Simulation summary

| formula | space group | case | method | high-frequency dielectric constant used as input to AMSET |
|---|---|---|---|---|
| monoclinic indium antimonate | P2₁/c, No. 14 | temperature: 300, bands: hse06, carriers: electrons, doping: 19 | perturbation theory (r2SCAN) | 4.2 |
| tetragonal RbTlIn₂Se₄ | I422, No. 97 | temperature: 600, bands: hse06, carriers: electrons, doping: 19 | perturbation theory (r2SCAN) | 6.7 |
| tetragonal Sr₄Bi₂Te | I4̄2d, No. 122 | temperature: 600, bands: hse06, carriers: electrons, doping: 19 | perturbation theory (r2SCAN) | 8.6 |
| rutile-type silica | - | temperature: 300, bands: hse06, carriers: electrons, doping: 19 | perturbation theory (r2SCAN) | 3.3 |
| orthorhombic InGa₁₂AlN₁₄ | Pmm2, No. 25 | temperature: 300, bands: hse06, carriers: holes, doping: 19 | perturbation theory (r2SCAN) | 5.6 |
| orthorhombic silicon diarsenide | - | temperature: 300, bands: hse06, carriers: holes, doping: 19 | perturbation theory (r2SCAN) | 8.9 |
| cubic Au₃Ge₂Si₃P₆ | I4̄3m, No. 217 | temperature: 900, bands: hse06, carriers: holes, doping: 19 | perturbation theory (r2SCAN) | 21.1 |
| monoclinic Rb₂GaAlSn₄ | P2₁, No. 4 | temperature: 900, bands: hse06, carriers: electrons, doping: 19 | perturbation theory (r2SCAN) | 19.6 |
| monoclinic Cu2GeS3 | Cc | - | perturbation theory (r2SCAN) | 11.5 |
| cubic TiFeIrAl | F4̄3m, No. 216 | temperature: 300, bands: hse06, carriers: electrons, doping: 19 | perturbation theory (r2SCAN) | 28.5 |
| trigonal MgZn₂As₂ | P3̄m1, No. 164 | temperature: 600, bands: hse06, carriers: electrons, doping: 19 | perturbation theory (r2SCAN) | 12.5 |
| tetragonal TlCuO | I4̄m2, No. 119 | temperature: 600, bands: hse06, carriers: holes, doping: 19 | perturbation theory (r2SCAN+U) | 7.4 |
| tetragonal Ag₂ZnSiTe₄ | I4̄, No. 82 | temperature: 300, bands: hse06, carriers: electrons, doping: 19 | perturbation theory (r2SCAN) | 9.2 |
| tetragonal NaHgCdInTe₄ | I4̄, No. 82 | temperature: 600, bands: hse06, carriers: holes, doping: 19 | perturbation theory (r2SCAN) | 8.0 |
| monoclinic mercury sulfide | C2/c, No. 15 | temperature: 900, bands: hse06, carriers: electrons, doping: 19 | perturbation theory (r2SCAN) | 7.7 |
| tetragonal ruthenium tetraphosphide | P4₁2₁2, No. 92 | temperature: 600, bands: hse06, carriers: holes, doping: 19 | perturbation theory (r2SCAN) | 15.6 |
| monoclinic MgZnSb₄ | Pc, No. 7 | temperature: 900, bands: hse06, carriers: holes, doping: 19 | perturbation theory (r2SCAN) | 11.0 |
| tetragonal MgGeSb₂ | I4̄2d, No. 122 | temperature: 900, bands: hse06, carriers: electrons, doping: 19 | perturbation theory (r2SCAN) | 13.0 |
| tetragonal Ag₂ScInTe₄ | I4̄2m, No. 121 | temperature: 300, bands: hse06, carriers: holes, doping: 19 | perturbation theory (r2SCAN) | 8.2 |
| monoclinic AgAuSiSe₃ | P2₁/c, No. 14 | - | perturbation theory (r2SCAN) | 6.8 |
| orthorhombic Sn₅SeS₄ | Cmc2₁, No. 36 | temperature: 600, bands: hse06, carriers: holes, doping: 19 | perturbation theory (r2SCAN) | 10.8 |
| orthorhombic KNaGa₂Sb₈ | Pmn2₁, No. 31 | temperature: 600, bands: hse06, carriers: electrons, doping: 19 | perturbation theory (r2SCAN) | 13.1 |
| orthorhombic SnGeSeS | Pmc2₁, No. 26 | - | perturbation theory (r2SCAN) | 13.2 |
| trigonal Tl₃ScSi₂Te₆ | P3̄1c, No. 163 | temperature: 600, bands: hse06, carriers: electrons, doping: 19 | perturbation theory (r2SCAN) | 9.7 |
| rhombohedral Co₃RhSn₃Ge₃Te₆ | R3̄, No. 148 | temperature: 300, bands: hse06, carriers: electrons, doping: 19 | perturbation theory (r2SCAN) | 21.6 |
| cubic LaPtSb | F4̄3m, No. 216 | temperature: 900, bands: hse06, carriers: holes, doping: 19 | perturbation theory (r2SCAN) | 20.2 |
| monoclinic Cu₂MoO₄ | C2/c, No. 15 | temperature: 900, bands: hse06, carriers: electrons, doping: 19 | perturbation theory (r2SCAN+U) | 7.6 |
| orthorhombic antimony arsenide | Pnma, No. 62 | temperature: 300, bands: hse06, carriers: electrons, doping: 19 | perturbation theory (r2SCAN) | 16.9 |
| tetragonal Hf₂IrCuSn₂ | I4̄2d, No. 122 | temperature: 600, bands: hse06, carriers: electrons, doping: 19 | perturbation theory (r2SCAN) | 19.3 |
| monoclinic CuAuGa₂Te₄ | Pc, No. 7 | temperature: 900, bands: hse06, carriers: holes, doping: 19 | perturbation theory (r2SCAN) | 12.2 |
| rhombohedral KSnSb | R3m, No. 160 | temperature: 600, bands: hse06, carriers: electrons, doping: 19 | perturbation theory (r2SCAN) | 9.7 |
| trigonal Li₃Sr₂NbP₄ | P3̄m1, No. 164 | temperature: 900, bands: hse06, carriers: holes, doping: 19 | perturbation theory (r2SCAN) | 7.8 |